Computed values

Crystal; Symmetry; measured; Method; Remark; Result
orthorhombic SrNdGaO4; Aem2, no. 39; -; HSEsol; 4f levels left out; "calculated minimum direct band gap 5.11 eV; calculated energy gap including spin-orbit interaction 5.10 eV"
monoclinic PtCOI2; C2/c, no. 15; -; HSE06; -; "calculated minimum direct band gap 2.62 eV; calculated energy gap including spin-orbit interaction 2.42 eV"
pyrochlore samarium zirconate; -; -; HSE06; 4f levels left out; "calculated minimum direct band gap 4.88 eV; calculated energy gap including spin-orbit interaction 4.82 eV"
B2AsP; R3m; -; HSE06; -; "calculated minimum direct band gap 3.40 eV; calculated energy gap including spin-orbit interaction 1.46 eV"
tetragonal HgCdSi2As4; I-4, no. 82; -; HSE06; -; calculated minimum direct band gap 0.97 eV
monoclinic NaAgAl2O4; Pc, no. 7; -; HSE06; -; "calculated minimum direct band gap 3.78 eV; calculated energy gap including spin-orbit interaction 3.23 eV; calculated density 4.09 g cm⁻³; decomposition energy (negative if stable) 21 meV/atom"
tetragonal LiYO2; -; -; HSE06; -; "calculated minimum direct band gap 5.95 eV; calculated energy gap including spin-orbit interaction 5.90 eV"
orthorhombic Li2HgS2; Pna21, no. 33; -; HSE06; -; "calculated minimum direct band gap 3.16 eV; calculated energy gap including spin-orbit interaction 3.10 eV"
monoclinic Ba6Si2O; P21/c, no. 14; -; HSE06; -; calculated minimum direct band gap 0.33 eV
La6Ce3N10; R-3m; -; r2SCAN; -; calculated minimum direct band gap 0.85 eV
rhombohedral Ba3Ir2O9; R-3c, no. 167; -; HSE06; -; calculated minimum direct band gap 2.32 eV
monoclinic Cs3LuH6; C2/m, no. 12; -; HSE06; -; "calculated minimum direct band gap 3.80 eV; calculated energy gap including spin-orbit interaction 3.73 eV; calculated density 3.89 g cm⁻³; decomposition energy (negative if stable) 49 meV/atom"
monoclinic KS4; C2, no. 5; -; HSE06; -; calculated minimum direct band gap 2.57 eV
monoclinic BeGaSiN3; P21, no. 4; -; HSE06; -; "calculated minimum direct band gap 5.64 eV; calculated energy gap including spin-orbit interaction 5.64 eV; calculated density 4.44 g cm⁻³; decomposition energy (negative if stable) 44 meV/atom"
monoclinic arsenic triselenide; C2/m, no. 12; "As2Se3 (amorphous): optical gap = 1.76 eV (300 K, liquid quenched); As2Se3 (phase not stated): smallest direct gap = 2.0 eV (single crystal, 300 K, optical absorption)"; HSE06; -; "calculated minimum direct band gap 1.14 eV; calculated energy gap including spin-orbit interaction 1.03 eV"
tetragonal CsBa2Sr2Ca2H5S4; I4/mmm, no. 139; -; HSE06; -; calculated minimum direct band gap 3.54 eV
tetragonal Ag3AsSe4; I-42m, no. 121; -; HSE06; -; "calculated minimum direct band gap 0.62 eV; calculated energy gap including spin-orbit interaction 0.53 eV"
LiGdMgSiO4F2; I41/acd; -; HSE06; -; "calculated minimum direct band gap 6.63 eV; calculated density 4.71 g cm⁻³; decomposition energy (negative if stable) 19 meV/atom"
triclinic PbP2O7; P-1, no. 2; -; HSE06; -; "calculated minimum direct band gap 4.11 eV; calculated energy gap including spin-orbit interaction 4.07 eV"
orthorhombic Sr3PtO4; Pmma, no. 51; -; HSEsol; -; "calculated minimum direct band gap 2.41 eV; calculated energy gap including spin-orbit interaction 2.16 eV; calculated density 7.05 g cm⁻³; decomposition energy (negative if stable) 0 meV/atom"
monoclinic K5NbO5; C2/c, no. 15; -; HSE06; -; calculated minimum direct band gap 4.19 eV
triclinic Si3O3(PO4)2; P1, no. 1; -; HSE06; -; calculated minimum direct band gap 7.25 eV
orthorhombic BaSr2Al2N4; Pnna, no. 52; -; r2SCAN; -; calculated minimum direct band gap 2.05 eV
RbSc3Hf2N6; P-3m1; -; r2SCAN; -; calculated minimum direct band gap 1.66 eV
orthorhombic Li2BiSbO6; Pnn2, no. 34; -; HSE06; -; calculated minimum direct band gap 2.91 eV
tetragonal RhTiVO6; P-421m, no. 113; -; r2SCAN; -; calculated minimum direct band gap 0.34 eV
CuZnSc2AlO6; P2/m; -; HSE06; -; calculated minimum direct band gap 3.70 eV
Ta2FeIrGeSb; Pmn21; -; HSE06; -; calculated minimum direct band gap 1.84 eV
LiGaGeSiN4; Pc; -; r2SCAN; -; calculated minimum direct band gap 3.79 eV
monoclinic Cs3K2Sr2Ta2O8F3; C2/m, no. 12; -; r2SCAN; -; calculated minimum direct band gap 4.42 eV
monoclinic Sr2Zr5N8; Cm, no. 8; -; r2SCAN; -; calculated minimum direct band gap 1.56 eV
triclinic Ba11Hf5S23; P-1, no. 2; -; HSE06; -; calculated minimum direct band gap 1.64 eV